First-principles data

Calculations on an N atom (bonded to 2 C and Si) of intact adsorbed SiMe2(NMe2)2 on monoclinic HfO2 with a fluorinated (001) face carrying bridging fluorine at an areal density of 7.6 nm⁻² (adsorbate coverage of 0.95 per nm²) with PBEsol ΔSCF on r2SCAN+rVV10 geometries (remark: its lab check passed, but had no case like this; one of several forms of this termination; the surface is metastable, as it has a lower form) yield a core-level N 1s binding energy (from the vacuum level of the adsorbate-free surface, calibrated to one measured line) of 404.23 eV.
With r²SCAN, we obtain for a free-standing 1.87 nm thick (01-11) film of Ta2N (ditantalum nitride) [P-3m1] (24 atomic layers, Ta termination top and bottom, bulk-truncated d12(Ta–N) = 0.18 Å) (remark: this method missed its lab check on elements' work functions) a work function of 3.77 eV.
With r²SCAN, we obtain for a Ga_Ge-O_i pair in Ge (germanium) (at the measured lattice, charge -1, atom: Ge with 1 O at 1.81 Å, 1 Ga at 2.41 Å and 2 Ge at 2.42 Å, 1.8 Å from the defect) a Bader charge of Ge (ground state) of 0.46 e and a change in the Bader charge of Ge (from the perfect crystal) of 0.46 e.
Calculations on gaseous WCl2Br3 (name: tribromodichlorotungsten) with binary-encounter-Bethe (BEB) theory on G0W0 levels//ωB97X-D3(BJ) (remark: not checked against measurements) yield a peak total electron-impact ionization cross section of 24.8 Å² and an electron energy at the peak of the ionization cross section of 64 eV.
With GGA-PBEsol, we obtain for N migration by the vacancy mechanism in zinc-blende ZnS [F-43m] (path: the lowest for long-range travel, on S's site, paired with a vacancy of S, charge +1) (remark: not checked against measurements) a lowest principal value of the saddle's elastic dipole less the ground state's orientation average (positive if it expands the crystal) of -10.1 eV, a middle principal value of the saddle's elastic dipole less the ground state's orientation average (positive if it expands the crystal) of -3.3 eV and a highest principal value of the saddle's elastic dipole less the ground state's orientation average (positive if it expands the crystal) of 3.6 eV.
Calculations on Li on Al's site next to Mg on Al's site in wurtzite AlN [P63mc] (charge 0, spin 3/2, about Cs symmetry, nucleus: N with 3 Al at 1.86 to 1.87 Å and 1 Li at 2.03 Å, 3.08 Å from the atom with the most spin) with PBEsol on HSE06 geometries yield an isotropic ¹⁴N hyperfine coupling a of 4.32 MHz, an axial ¹⁴N hyperfine coupling b (A∥ = a + 2b) of 3.15 MHz, a quadrupole coupling eQVzz/h of ¹⁴N of 1.20 MHz and a net spin on the atom (in its Voronoi cell) of 0.268 electrons.
Calculations on the reaction Ru(EtCp)2* + H* → Ru(EtCp)* + EtCpH* on Ru(10-11) (EtCpH: 1-ethylcyclopentadiene) with r2SCAN+rVV10//rev-vdW-DF2 (remark: this method puts whole depositions too far uphill) yield a reaction energy (each species adsorbed separately) of -2.51 eV.
With r²SCAN, we obtain for Be/Ti co-substituted wurtzite AlN with cation-site fractions of 12.5% Be and 12.5% Ti (σ = 0, Al36Be6Ti6N48 SQS (one configuration), homogeneous P reversal, wurtzite → h-BN-like → inverted wurtzite) (remark: the same calculation in r2SCAN+rVV10 missed its lab check; real films switch at far lower fields) an intrinsic coercive field from the path's steepest slope (forward) of 19.5 MV/cm and an intrinsic coercive field from the path's steepest slope (backward) of 19.8 MV/cm.
With HISS, we obtain for W on C's site in C [Fd-3m] (net spin 0 μB at charge +2 and 1 μB at charge +1) (remark: such values missed their lab check) an emission width at 0 K (electron capture at charge +2) of 0.18 eV.
With DD-PBE0 on HSE06 geometries, we obtain for Pt_Si in 3C-silicon carbide (3C polytype, charge 0, spin 1, about Cs symmetry, nucleus: C with 4 Si at 1.88 to 1.89 Å, 4.76 Å from the atom with the most spin, mean of 4 alike, the higher in isotropic coupling's size of 2 such) (remark: the ground state is unsure) an isotropic ¹³C hyperfine coupling a of 5.46 MHz, an axial ¹³C hyperfine coupling b (A∥ = a + 2b) of 0.77 MHz and a net spin on the atom (in its Voronoi cell) of 0.014 electrons.
Calculations on randomly placed Mg atoms on Mo sites in Mo (molybdenum) [Im-3m] (3.0 defects per 100 lattice sites) with GGA-PBEsol yield a density of 10.2 g/cm³ and a volume change from the perfect crystal with as many sites (uncertain by 0.5 points or more) of 0.2 %.
With r2SCAN on HSE06 geometries, we obtain for a Ga_Ti-v_O pair in rutile titanium dioxide (charge +2, spin 1/2, about C1 symmetry, nucleus: O with 2 Ti at 1.90 to 2.01 Å and 1 Ga at 1.95 Å, 2.68 Å from the atom with the most spin) a quadrupole coupling eQVzz/h of ¹⁷O of -3.01 MHz and a net spin on the atom (in its Voronoi cell) of 0.024 electrons.
Calculations on C_S in 2H-tungsten disulfide (2H polytype, at the measured lattice, charge -1, C3v symmetry, local vibrational mode: the highest of 2, 2-fold degenerate) with RPBE yield a harmonic wavenumber of 623 cm-1.
With PBEsol (partly with r2SCAN force constants) + T-matrix and Boltzmann transport, we obtain for As_Zn in ZnInGaO4 (indium gallium zinc oxide) [R3m] (modeled as ordered, q = +1 defects at 1E20/cm³, no phonon scattering by electrons or holes) (remark: the same calculation in r2SCAN missed its lab check on dopants that give free carriers; the defect's scattering is probably a little low; the real, disordered material conducts heat much less well; rough, as it relaxed to another structure than r2SCAN's; that move may be an artifact of one k-point) a mean phonon-defect scattering rate (0.5 THz) of 0.26 ns⁻¹ and a mean phonon-defect scattering rate (1 THz) of 7.1 ns⁻¹.
Calculations on the aqueous cleavage of the Si-O bond of Si(CH3)2-O in the ring Si(CH3)2O(SiH2O)3 (a cluster model of a low-k organosilicate) by acid hydrolysis with H3O⁺ (3 further explicit waters, etchant at 1 mol/L, associative path) with r2SCAN-D4/SMD//B3LYP-D4 (remark: this method missed its lab check; probably too high, as the hydronium must stay beside the bond) yield a Gibbs energy of the reactant complex relative to the separated reactants (25 °C) of 33.4 kJ/mol, a Gibbs energy of the first transition state relative to the separated reactants (Si-O forms and 2 H transfers, 25 °C) of 100.8 kJ/mol and a Gibbs energy of the product complex relative to the separated reactants (25 °C) of 46.9 kJ/mol.
With r2SCAN+rVV10, we obtain for tetragonal SrTiO3(001), SrO-ended, hydroxylated and restructured, bearing OH bridged between two Sr as well as lattice OH, with 5.0 OH nm⁻² replaced by Br (1.21 nm² surface cell) (remark: a rebuilt layer, which a real surface needn't reach; from a provisional projection) a mean Br-Sr ICOHP (added Br bonded to 4 Sr) of -0.78 eV and a mean Br-Sr bond order ICOBI (added Br bonded to 4 Sr) of 0.11.
With r2SCAN+rVV10, we obtain for the band of the antisymmetric N-C stretch of CH3 bonded to N (one mode per cell) at the reacting site after the step SiMe3(NMe2) → SiMe3* + NMe2* on bare InAs(110) (cell area 1.6 nm²) (remark: the product may have lower forms) a harmonic wavenumber of 1190 cm-1 and a harmonic wavenumber with D in place of H of 1182 cm-1.
With transition-state theory on ωB97M-V//r2SCAN+rVV10, we obtain for the reaction Al(CH3)2* → AlCH3* + CH3* (decomposition of an adsorbed fragment; the group's CH3 moves to a surface Ga atom that is bonded to its site, and its Al atom bonds to a surface As atom that is two bonds from its site) at two bonded surface atoms (Ga-CH3 and As-Al(CH3)2) on otherwise clean GaAs(110) (1.35 nm² cell) (remark: r2SCAN+rVV10 missed its lab check on barriers; the surface rearranged as it relaxed) a log10 of the rate constant of crossing the barrier in s⁻¹ (from the start of the path, 400 °C) of 8.1, a log10 of the rate constant of crossing the barrier in s⁻¹ (from the start of the path, 550 °C) of 8.9 and a log10 of the rate constant of crossing the barrier in s⁻¹ (from the start of the path, 700 °C) of 9.4.
With r2SCAN on HSE06 geometries, we obtain for a N_O-Ti_Mg pair in MgO (magnesium oxide) (spin-1 center in the -1 charge state, symmetry close to C2) a net spin on all the Mg atoms of 0.09 electrons, a net spin on all the N atoms of 0.03 electrons, a net spin on all the O atoms of 0.24 electrons and a net spin on all the Ti atoms of 1.64 electrons.
With rev-vdW-DF2, we obtain for an ordered monolayer of the phosphonic acid C10H6F17O3P (R-PO(OH)2 → RPO3H* + ½ H2, R = 1H,1H,2H,2H-perfluorodecyl) on bare RuAl(110) (3.19 molecules per nm², 2 per cell) (remark: this kind of calculation missed its lab check; r2SCAN+rVV10's magnetism here may be an artefact) a monolayer thickness (from the uncoated surface's top atom to the molecules', not counting H) of 14.5 Å.
Calculations on the surface reaction SiBrI_ads → SiI_ads + Br_ads on tetragonal MoSi2(110) terminated by both Mo and Si atoms with rev-vdW-DF2 (remark: not checked against measurements) yield a reaction energy (each species adsorbed separately) of -0.15 eV.
With RPBE at r2SCAN's lattice, we obtain for a C_O-Sr_Zr pair in monoclinic zirconium dioxide [P2_1/c] (charge +2, at a 3-fold site of O, C1 symmetry, local vibrational mode: the 3rd highest of 3) (remark: its lab check passed, but had no case like this; the structure may be metastable in r2SCAN) a harmonic wavenumber of 833 cm-1.
Calculations on rock salt ZnO with Li on 8.33% of the cation sites and Sc on 8.33% of the cation sites (stress-free, one quasi-random Zn40Li4Sc4O48 cell) with GGA-PBEsol (remark: the same calculation in r2SCAN+rVV10 missed its lab check) yield an energy relative to the wurtzite phase of 104.6 meV per formula unit.
Calculations on the band of the O-H stretch of hydrogen-bonded OH bonded to Si (the higher in wavenumber of 2 such; one mode per cell) at the reacting site after the step Ge-O-H* + Hf(NMe2)4 → Ge-O-Hf(NMe2)3* + HNMe2 (earlier: GeCl4 binds at O-H and loses Cl as HCl, then H2O replaces the grafted group's Cl with OH, releasing HCl (three times)) on α-cristobalite SiO2(101) with a single-silanol density of 4.9 nm⁻² (cell area 1.6 nm²) with r2SCAN+rVV10 (remark: not checked against measurements; the product may have lower forms) yield an infrared intensity (per cell, field normal to the surface) of 190 km/mol.